According to r²SCAN+rVV10, B1 LaAs has a F$_{vib}$ including zero-point energy at 50 K of 22 meV per atom, a F$_{vib}$ including zero-point energy at 100 K of 17 meV per atom, a F$_{vib}$ including zero-point energy at 200 K of -6 meV per atom, a F$_{vib}$ including zero-point energy at 298 K of -42 meV per atom, a F$_{vib}$ including zero-point energy at 600 K of -194 meV per atom and a F$_{vib}$ including zero-point energy at 1000 K of -457 meV per atom.

According to r²SCAN+rVV10, Zn3Sb2 (C2/m) has a F$_{vib}$ including zero-point energy at 50 K of 21 meV per atom, a F$_{vib}$ including zero-point energy at 100 K of 14 meV per atom, a F$_{vib}$ including zero-point energy at 200 K of -15 meV per atom, a F$_{vib}$ including zero-point energy at 298 K of -54 meV per atom, a F$_{vib}$ including zero-point energy at 600 K of -220 meV per atom and a F$_{vib}$ including zero-point energy at 1000 K of -500 meV per atom.

At the r²SCAN level, CdGeO$_3$ ilmenite (R$\bar{3}$, no. 148) shows a F$_{vib}$ including zero-point energy at 50 K of 68 meV per atom, a F$_{vib}$ including zero-point energy at 100 K of 66 meV per atom, a F$_{vib}$ including zero-point energy at 200 K of 57 meV per atom, a F$_{vib}$ including zero-point energy at 298 K of 40 meV per atom, a F$_{vib}$ including zero-point energy at 600 K of -45 meV per atom and a F$_{vib}$ including zero-point energy at 1000 K of -214 meV per atom.

According to r²SCAN, Rh$_2$Al$_9$ (P2$_1$/c, no. 14) has a F$_{vib}$ including zero-point energy at 50 K of 43 meV per atom, a F$_{vib}$ including zero-point energy at 100 K of 41 meV per atom, a F$_{vib}$ including zero-point energy at 200 K of 29 meV per atom, a F$_{vib}$ including zero-point energy at 298 K of 7 meV per atom, a F$_{vib}$ including zero-point energy at 600 K of -102 meV per atom and a F$_{vib}$ including zero-point energy at 1000 K of -304 meV per atom.

At the r²SCAN+U level, Y$_2$MnF$_8$ (C2/m, no. 12) shows a F$_{vib}$ including zero-point energy at 50 K of 49 meV per atom, a F$_{vib}$ including zero-point energy at 100 K of 48 meV per atom, a F$_{vib}$ including zero-point energy at 200 K of 37 meV per atom, a F$_{vib}$ including zero-point energy at 298 K of 17 meV per atom, a F$_{vib}$ including zero-point energy at 600 K of -84 meV per atom and a F$_{vib}$ including zero-point energy at 1000 K of -276 meV per atom.

According to r²SCAN, akimotoite (MgSiO$_3$) (R$\bar{3}$, no. 148) has a F$_{vib}$ including zero-point energy at 50 K of 94 meV per atom, a F$_{vib}$ including zero-point energy at 100 K of 94 meV per atom, a F$_{vib}$ including zero-point energy at 200 K of 90 meV per atom, a F$_{vib}$ including zero-point energy at 298 K of 82 meV per atom, a F$_{vib}$ including zero-point energy at 600 K of 26 meV per atom and a F$_{vib}$ including zero-point energy at 1000 K of -99 meV per atom.

At the r²SCAN+rVV10 level, Ba2GeS4 (Pnma) shows a F$_{vib}$ including zero-point energy at 50 K of 31 meV per atom, a F$_{vib}$ including zero-point energy at 100 K of 26 meV per atom, a F$_{vib}$ including zero-point energy at 200 K of 3 meV per atom, a F$_{vib}$ including zero-point energy at 298 K of -30 meV per atom, a F$_{vib}$ including zero-point energy at 600 K of -174 meV per atom and a F$_{vib}$ including zero-point energy at 1000 K of -424 meV per atom.

According to r²SCAN+rVV10, TlTmS$_2$ (R$\bar{3}$m, no. 166) has a F$_{vib}$ including zero-point energy at 50 K of 26 meV per atom, a F$_{vib}$ including zero-point energy at 100 K of 20 meV per atom, a F$_{vib}$ including zero-point energy at 200 K of -6 meV per atom, a F$_{vib}$ including zero-point energy at 298 K of -42 meV per atom, a F$_{vib}$ including zero-point energy at 600 K of -196 meV per atom and a F$_{vib}$ including zero-point energy at 1000 K of -460 meV per atom.

At the r²SCAN level, CsH$_2$PO$_3$ (P2$_1$/c, no. 14) shows a F$_{vib}$ including zero-point energy at 50 K of 132 meV per atom, a F$_{vib}$ including zero-point energy at 100 K of 128 meV per atom, a F$_{vib}$ including zero-point energy at 200 K of 114 meV per atom, a F$_{vib}$ including zero-point energy at 298 K of 94 meV per atom, a F$_{vib}$ including zero-point energy at 600 K of 4 meV per atom and a F$_{vib}$ including zero-point energy at 1000 K of -160 meV per atom.

According to r²SCAN+rVV10, Cu3TaTe3Se (R3m) has a F$_{vib}$ including zero-point energy at 50 K of 25 meV per atom, a F$_{vib}$ including zero-point energy at 100 K of 19 meV per atom, a F$_{vib}$ including zero-point energy at 200 K of -5 meV per atom, a F$_{vib}$ including zero-point energy at 298 K of -40 meV per atom, a F$_{vib}$ including zero-point energy at 600 K of -191 meV per atom and a F$_{vib}$ including zero-point energy at 1000 K of -452 meV per atom.

According to r²SCAN+rVV10, AgGaTeSe (I2$_1$2$_1$2$_1$, no. 24) has a F$_{vib}$ including zero-point energy at 50 K of 22 meV per atom, a F$_{vib}$ including zero-point energy at 100 K of 14 meV per atom, a F$_{vib}$ including zero-point energy at 200 K of -14 meV per atom, a F$_{vib}$ including zero-point energy at 298 K of -53 meV per atom, a F$_{vib}$ including zero-point energy at 600 K of -218 meV per atom and a F$_{vib}$ including zero-point energy at 1000 K of -495 meV per atom.

At the r²SCAN level, Li$_2$WO$_3$(TeO$_3$) (P2$_1$/c, no. 14) shows a F$_{vib}$ including zero-point energy at 50 K of 70 meV per atom, a F$_{vib}$ including zero-point energy at 100 K of 68 meV per atom, a F$_{vib}$ including zero-point energy at 200 K of 59 meV per atom, a F$_{vib}$ including zero-point energy at 298 K of 42 meV per atom, a F$_{vib}$ including zero-point energy at 600 K of -44 meV per atom and a F$_{vib}$ including zero-point energy at 1000 K of -213 meV per atom.